Calculated properties

| Crystal | Space group | Method | net magnetic moment μ [Bohr magnetons per atom] |
|---|---|---|---|
| LiMn2CuAs2 | P4/nmm | r2SCAN | 0.00 |